Within r²SCAN+rVV10, Hf0.5Zr0.5O2 in the tetragonal P42/nmc structure with Sc replacing 6.25% of the cations, charge-balanced by vacancies on 1.56% of the O sites (clamped to the polar phase's (111) plane at 0% biaxial strain, in its own lowest orientation, one quasi-random Hf15Zr15Sc2O63 cell) is found to have a cell volume divided by the number of cation sites of 33.15 Å3 and an average in-plane stress (positive = tensile, negative = compressive) of 0.0 GPa.

Within r²SCAN, the 36 In atoms in amorphous phase of In-Ga-Zn-O with 2:1:1 cation stoichiometry (defect-free, quenched sample 5) (remark: not checked against measurements; a learned potential made the glass) is found to have an average initial-state In 1s binding energy shift of the 4 atoms coordinated by 4 O, relative to the average over all In atoms of 0.26 eV, an average initial-state In 1s binding energy shift of the 17 atoms coordinated by 5 O, relative to the average over all In atoms of 0.03 eV and an average initial-state In 1s binding energy shift of the 15 atoms coordinated by 6 O, relative to the average over all In atoms of -0.10 eV.